First-principles data

Calculations on tetragonal Ca<sub>4</sub>CsAs<sub>3</sub> in P4/mmm with DFT-PBEsol (remark: doubtful) yield a mean electronic relative permittivity of 6.567 and a long-wavelength refractive index (mean over directions) of 2.563. Calculations on GaGe2Bi in I-42d (on the lattice of GaGe2Sb) with DFT (r2SCAN) yield a density of states within about 0.2 eV of the Fermi level of 0.053 states/eV per atom. Calculations on rhombohedral Ta<sub>3</sub>C<sub>2</sub> in R-3c with DFT-PBEsol (remark: without LO-TO splitting) yield a top optical phonon of 708 cm-1. Calculations on V3Te2 in I4/mmm with DFT (LDA) yield a volume of 18.6 Å³/atom. Calculations on Ti2AlN in P63/mmc (+0.5% biaxial strain in the (0001) plane) with DFT (r2SCAN) yield a strain normal to the (0001) plane of -0.295 %. Calculations on orthorhombic Rh<sub>5</sub>Sb<sub>3</sub> in Cmmm with DFT (r2SCAN) yield an energy of formation of -0.24 eV/atom. With DFT-PBEsol, we obtain for rhombohedral CaB<sub>2</sub>ZrO<sub>6</sub> in R-3c a calculated smallest direct gap of 4.511 eV. Calculations on trigonal Cd<sub>3</sub>MgS<sub>3</sub>Se in P3m1 ((0001) in-plane biaxial strain of +1.2%) with r2SCAN+D4 yield a mean electronic relative permittivity of 5.145 and a long-wavelength refractive index (mean over directions) of 2.268. Calculations on ordered HfS0.5Se0.5Te in Pm with r2SCAN+D3(BJ) yield a lowest optical phonon at the zone centre (negative if imaginary) of 64.45 cm⁻¹. With PET-OMAD-S (machine-learned potential), we obtain for orthorhombic ZnPd<sub>2</sub>Ca<sub>2</sub> in Immm a bulk modulus of 68 GPa. With SCAN+rVV10, we obtain for Ba2NaIn in Fm-3m a density of states within about 0.2 eV of the Fermi level of 0.970 states/eV per atom and a mean Fermi velocity of 2.605 10⁵ m/s. With optPBE-vdW, we obtain for rhombohedral TaSc<sub>2</sub>LiO<sub>6</sub> in R3 an energy of formation of -3.34 eV/atom. Calculations on SrHg2Ge2 in I4/mmm (on the lattice of SrHg2In2) with hybrid DFT (HSE06) yield a density of states within about 0.2 eV of the Fermi level of 0.255 states/eV per atom. Calculations on cubic calcium fluorotitanate (CaTiF<sub>6</sub>) in Fm-3m (under uniaxial strain of +1% in the [110] direction) with hybrid DFT (HSE06) yield a calculated smallest direct gap of 7.056 eV. Calculations on tetragonal CuTaTi in P4/nmm (pressure: 3 GPa) with DFT-PBEsol yield a lowest optical phonon at the zone centre (negative if imaginary) of 102.0 cm⁻¹. Calculations on cubic AgPdY<sub>2</sub> in Fm-3m with DFT (LDA) yield a density of states within about 0.2 eV of the Fermi level of 0.722 states/eV per atom and a mean Fermi velocity of 4.994 10⁵ m/s. Calculations on orthorhombic HgZnRh<sub>4</sub>Nb<sub>2</sub> in Cmmm with r2SCAN+SOC yield a density of states within about 0.4 eV of the Fermi level of 0.397 states/eV per atom. Calculations on 1T-stannic selenide ([11-20], [0001] shear strain component = +3.38%) with DFT (LDA) yield an energy relative to the unstrained cell of 0.955 meV/atom and a shear stress of 0.344 GPa. With r2SCAN+D3(BJ), we obtain for V2TeSe3 in P-3m1 a density of states within about 0.4 eV of the Fermi level of 0.567 states/eV per atom, a spin polarisation near the Fermi level of 72.22 %, a highest zone-centre vibration of the computed cell of 307.3 cm⁻¹ and a largest spin moment on one atom of 1.457 μB. Calculations on trigonal BaSWO<sub>6</sub> in P3 with optB88-vdW yield a volume of 15.6 Å³/atom. With DFT (r2SCAN), we obtain for tetragonal Al<sub>3</sub>In<sub>2</sub>P<sub>5</sub> in I-4m2 (remark: without LO-TO splitting) a top optical phonon of 457 cm-1. Calculations on cubic InRh<sub>2</sub>Cd in Fm-3m with DFT-PBEsol yield an energy of formation of -0.31 eV/atom. Calculations on monoclinic MgLiKTe<sub>2</sub> in Cm with DFT-PBEsol yield a highest zone-centre vibration of the computed cell of 342.0 cm⁻¹. With HISS, we obtain for tetragonal ZrGeSb in P4/nmm (under uniaxial strain of -1% in the [001] direction) a calculated band gap of 0.00 eV.